DFT results

According to MACE-MPA-0 (machine-learned potential), WTi in No. 65 (remark: without LO-TO splitting) has a highest zone-center phonon frequency of 220 cm⁻¹.